Simulation summary

| Crystal | Symmetry | Functional | Theoretical smallest direct gap [eV] |
|---|---|---|---|
| GaCu2InO4 | No. 164 | GW (G0W0@PBE) | 2.027 |
| Ba2LaNbO6 | No. 12 | PBEsol0 | 5.419 |